Simulation summary

WC gives Cr1 N6 Nb3 Ti2 in P3m1 (-1% uniaxial strain along [11-20]) a computed band gap E$_g$ of 0.00 eV.
LDA predicts that Mo7 Si8 Zr1 in Pmmm (remark: doubtful: it includes the strain energy of another functional's geometry) has a ΔH$_f$ of -0.15 eV/atom.
GGA-PBEsol gives Ge1 Si1 Sn1 in C2/m a shortest Si–X distance (X in the first shell) of 2.348 Å and a maximum first-shell bond length around silicon of 2.588 Å.
GGA-PBEsol gives ordered GaP$_{0.5}$As$_{0.5}$ in Cm (+1.6% uniaxial strain along [001]) a directionally averaged hole effective mass (harmonic mean) of 0.166 m_e, an energy difference ΔE with respect to the unstrained lattice of 1.682 meV atom⁻¹ and a σ (uniaxial, tension positive) of 1.681 GPa.
revPBE+U gives NaLaZr2O6 in P4/mmm (at 12 GPa) a polycrystalline shear modulus in the Voigt-Reuss-Hill approximation of 75.63 GPa, a modulus of elasticity (Hill average) of 201.3 GPa, a c$_{11}$ of 351.3 GPa, a c$_{12}$ of 90.64 GPa and a c$_{13}$ of 132.3 GPa.
PET-OMat-S (machine-learned potential) predicts that C1 O8 Si1 Sn2 in C2 (+1% biaxial strain in the (100) plane) has an energy difference ΔE with respect to the unstrained lattice of 0.367 meV atom⁻¹ and a mean in-plane stress (negative in compression) of 0.428 GPa.
GGA-PBE predicts that SrAl2TiO6 in R32 has a ρ of 4.555 g/cc, a nearest-neighbor distance averaged over all atoms of 1.918 Å, an a-axis length of 5.242 Å, a c of 13.12 Å and a mean distance between the titanium site and the 3 closest atoms of 1.913 Å.
non-SCC DFTB (tight binding) predicts that silicon dioxide in Pccn (+3% biaxial strain in the (100) plane) has an energy difference ΔE with respect to the unstrained lattice of 15.09 meV atom⁻¹ and a mean in-plane stress (negative in compression) of 6.236 GPa.
MACE-MPA-0 (machine-learned potential) gives Li2TaSbO6 in R-3 a wavenumber of the lowest-lying optical phonon at the Brillouin zone centre (negative if imaginary) of -74.83 cm^-1.
LDA gives InAl2Sb3 in I-4m2 a polycrystalline shear modulus in the Voigt-Reuss-Hill approximation of 27.95 GPa, a modulus of elasticity (Hill average) of 71.50 GPa, a c$_{11}$ of 96.84 GPa, a c$_{12}$ of 24.35 GPa and a c$_{13}$ of 41.11 GPa.
EAM (force field) gives Ta1 W7 in P2/m an average volume per atom of 16.1 Å^3/atom.
vdW-DF2 gives Hg1 Mg3 S1 Te3 in Pmm2 (+1% uniaxial strain along [100]) an electron effective mass m* of 0.16 m_e.